Compound, Symmetry, Functional, Result
Al3Cu2Ba, "P6/mmm, no. 191", PET-OMAD-S (machine-learned potential), C44 53.76 GPa; polycrystalline Poisson's ratio ν (Hill average) 0.261; aggregate compressional wave velocity VP 4.998 km/s; polycrystalline transverse sound velocity 2.843 km/s; θD from elastic constants 354.2 K
CuLa2Ge, "Fm-3m, no. 225", PBEsol, C44 23.00 GPa; free-carrier plasma energy averaged over all directions 3.316 eV; direction-averaged ρλ 16.75 10⁻¹⁶ Ω m²; polycrystalline Poisson's ratio ν (Hill average) 0.364; aggregate compressional wave velocity VP 3.545 km/s; polycrystalline transverse sound velocity 1.641 km/s